Q: What does rev-vdW-DF2 give for TaLaON2 (No. 33)?
A: The cell volume per atom is 13 Å^3/atom.

Q: What does r2SCANh give for ordered Rb0.5K0.5HgSbTe2.5Se0.5 (No. 31)?
A: The cell volume per atom is 39 Å^3/atom.

Task: estimate the DFT (r2SCAN) result for the Ga4NaN4H (11-20) surface (No. 156).
Answer: ionization potential 4.0 eV

Q: What does Boltzmann equation in PET-MAD, on a structure that the potential relaxed and DFT didn't give for Be8Pt2ScLi (No. 160) (temperature: 300)?
A: The relative coherence contribution to the lattice thermal conductivity at 300 K (BTE, machine-learned potential) is 3.45 %, the four-phonon scattering fraction for heat-carrying phonons at 300 K (BTE, MLIP) is 9.8 %, the Λ50 at 300 K (phonon BTE, MLIP) is 110.4 nm, the MLIP lattice thermal conductivity in the a direction at 300 K from the phonon BTE is 9.48 W/mK, the MLIP-BTE κl ∥ b at 300 K is 9.48 W/mK and the c-axis phonon thermal conductivity κph at T = 300 K (Boltzmann transport equation, MLFF) is 7.46 W/mK.

Q: What does r2SCAN+rVV10 give for Y2LaSr2Se4I2 (No. 107)?
A: The spectral width of the transparent region above the lowest plasmon frequency is 0.00 eV, the width of the hyperbolic energy window is 0.96 eV, the C* value in CIELAB colour space is 32, the lightness L* is 37, the CIELAB a* is 32 and the b* is 4.

Task: estimate the Boltzmann equation in PET-OMat, on a structure that the potential relaxed and DFT didn't result for pyrochlore Gd2Ge2O7 (temperature: 300) (remark: without scattering by spins).
Answer: MLIP-BTE κl ∥ b at 300 K 4.22 W/mK and c-axis phonon thermal conductivity κph at T = 300 K (Boltzmann transport equation, MLFF) 4.22 W/mK

Q: What does DFT (r2SCAN) give for the SnZnOs4Ta2 (112) surface (No. 123)?
A: The vacuum work function is 4.6 eV.

Task: estimate the hybrid DFT (HSE06) result for Zn4H2SeBr4 (No. 36).
Answer: E_f -0.7 eV per atom

Task: estimate the r2SCANh result for TiBeO3 (No. 148).
Answer: optical permittivity ε_opt 4.32, frequency of the lowest Γ-point optical mode 188 cm^-1 and ω_max(Γ) with LO–TO splitting 996 cm^-1

Task: estimate the r2SCAN+rVV10 result for InSiPS (P63mc).
Answer: calculated density 3.67 g/cm³, signed distance to the hull of all other phases (positive above) 119 meV/atom and atomization energy per atom 3.86 eV per atom

Task: estimate the r2SCAN+U result for K5Cu3O4 (P21).
Answer: K0 24 GPa

Task: estimate the DFT (r2SCAN) result for tangeite CaCuVO5H.
Answer: G-modulus 43 GPa and Young modulus 111 GPa